Simulation summary

InGaZnO4 (space group R3m), at 8 GPa by DSH -> computed E_g^dir 4.407 eV [observed: InGaZnO4 (R-3m) at ambient pressure: band gap = 3.5 eV (single crystal)]
C1 N5 Zr6 (space group P3̄m1, no. 164), on the lattice of Ti6CN5 by mBEEF -> electronic DOS in a window of about ±0.4 eV centered on the Fermi energy 0.235 states/eV per atom
Cu1 Gd1 O2 (space group R3̄m, no. 166) by GGA-PBEsol -> average volume per atom 15.7 Å3/atom
Ta1 W2 (space group Cmcm, no. 63) by r²SCAN -> ρ 18.42 g/cc, mean nearest-neighbour distance 2.732 Å, cell length a 3.204 Å, lattice parameter b 13.63 Å, lattice constant c 4.530 Å, average nearest-neighbor distance at the 8-coordinate W site 2.769 Å
PtSeO4 (space group I-4) by optB86b-vdW -> electron band mass 0.69 m_0
Cs1 I1 O6 Ti1 (space group P312, no. 149) by HLE17 (remark: doubtful) -> directionally averaged hole effective mass (harmonic mean) 4.103 m_0
SnGe3Si (space group Imm2) by SOGGA -> electronic DOS in a window of about ±0.2 eV centered on the Fermi energy 0.043 states/eV per atom
Cd1 Hf1 Zn1 (space group I4mm, no. 107) by HSE -> lowest ω_opt(Γ) (< 0 if imaginary) 92.89 1/cm
Ag1 Mg1 Pt1 Zr1 (space group F4̄3m, no. 216) by HSE -> electronic DOS in a window of about ±0.2 eV centered on the Fermi energy 0.532 states/eV per atom, average v_F 5.369 10⁵ m/s
As4 Cd1 Hg1 Sr4 (space group Cm, no. 8), +1% biaxial strain in the (001) plane by HSE -> computed E_g^dir 0.848 eV, total energy per atom referenced to zero strain 1.551 meV per atom, mean in-plane stress σ_∥ (positive = tensile) 0.846 GPa
Ca1 Se2 Sn1 (space group R3̄m, no. 166) by DFT-LDA -> elastic modulus C13 45.02 GPa, elastic modulus C33 91.07 GPa, elastic modulus C44 48.57 GPa, ν_H 0.266, longitudinal wave velocity of the polycrystalline aggregate 4.411 km s⁻¹, shear sound speed (polycrystalline) 2.492 km s⁻¹
Mn1 Pd1 (space group Cmmm, no. 65) by HSE (remark: not the ground state; doubtful: it relaxed to a cell whose proportions differ from the given one's by over 8%) -> electronic DOS in a window of about ±0.2 eV centered on the Fermi energy 0.317 states/eV per atom, spin polarization P close to the Fermi level -24.95 %, maximum local spin moment 4.448 Bohr magnetons [observed: Mn1 Pd1 (CuAuI type, P4/mmm): ordered moment = 4.4 μB (for Mn, 298 K, neutron diffraction)]
CsLiI2 (space group P4/nmm), +3% uniaxial strain along [001] by GGA-PBEsol -> total energy per atom referenced to zero strain 2.374 meV per atom, applied uniaxial stress (σ > 0 for tension) 0.601 GPa
LaZr2Ir2 (space group I4/mmm), at 3 GPa by PET-MAD-S 1.6 (machine-learned potential) (remark: without LO-TO splitting) -> top zone-centre optical mode 230 1/cm
Mn1 O6 S1 Sr2 (space group Fm3̄m, no. 225) by GGA-PBEsol (remark: not the ground state) -> average volume per atom 10.9 Å3/atom
CoNiCu8 (space group P2/m) by GGA-PBEsol -> magnetic moment 0.18 Bohr magnetons per atom
Ta2 V2 W1 (space group R3̄m, no. 166), on the lattice of V2WMo2 by HSE -> electronic DOS in a window of about ±0.2 eV centered on the Fermi energy 0.980 states/eV per atom
Ge1 N2 Si1 (space group Pmn2₁, no. 31) by vdW-DF2 -> average volume per atom 14.5 Å3/atom
Fe1 Nb2 (space group P3̄m1, no. 164), on the lattice of Nb2Ru by SCAN+rVV10 -> computed bandgap 0.00 eV
Ti2 W1 Zn1 (space group Fm3̄m, no. 225) by r²SCAN -> ρ 9.213 g/cc, mean nearest-neighbour distance 2.723 Å, cell length a 6.289 Å, average nearest-neighbor distance at the 12-coordinate W site 2.864 Å
Ag2 Ba1 F8 Ti1 (space group P2/m, no. 10), at 8 GPa by r²SCAN -> cell length a 4.323 Å, lattice parameter b 7.587 Å, lattice constant c 5.106 Å, ρ 5.670 g/cc, mean nearest-neighbour distance 2.059 Å, shortest Ba nearest-neighbour distance 2.510 Å
CsCl-type TiRh by DFT-LDA (remark: without LO-TO splitting) -> top zone-centre optical mode 195 1/cm
Al1 As1 Ga6 Sb6 (space group Imm2, no. 44) by r2SCAN+SOC -> electron band mass 0.03 m_0
Ti2Ru2CN (space group Imm2) by GGA-PBEsol -> bulk elastic modulus 218 GPa
Al4 Nb1 Zr1 (space group P6/mmm, no. 191) by vdW-DF-cx -> electronic DOS in a window of about ±0.4 eV centered on the Fermi energy 0.739 states/eV per atom, frequency of the highest optical mode at Γ in the computed cell 396.4 1/cm
InGaAl2N4 (space group C2/m), at 12 GPa by PBE0 (remark: without LO-TO splitting) -> top zone-centre optical mode 760 1/cm
Si3GeC4 (space group P-43m) by GGA-PBEsol -> Tr(κ_L)/3 at 300 K 206.3 W m⁻¹ K⁻¹
Ca4SnAs (space group P4/mmm) by r²SCAN -> c-axis resistivity–mean free path product 27.47 10⁻¹⁶ Ω m²
Mg2 N1 Sc6 (space group Fm3̄m, no. 225) by r²SCAN -> electronic DOS in a window of about ±0.2 eV centered on the Fermi energy 0.797 states/eV per atom, Hill-averaged shear modulus G_H 46.91 GPa, Young's modulus (Voigt–Reuss–Hill average) 113.6 GPa, elastic modulus C11 104.5 GPa, elastic modulus C12 46.04 GPa, elastic modulus C44 64.38 GPa
B2 TiAl (space group Pm3̄m, no. 221) by r2SCAN+SOC -> electronic DOS in a window of about ±0.2 eV centered on the Fermi energy 0.956 states/eV per atom
Pb3 Sn1 Te4 (space group C2/m, no. 12) by HISS -> average volume per atom 33.7 Å3/atom
Mo1 N6 W2 (space group C222, no. 21) by GGA-PBEsol (remark: doubtful: two programs disagree under PBEsol) -> directionally averaged hole effective mass (harmonic mean) 0.692 m_0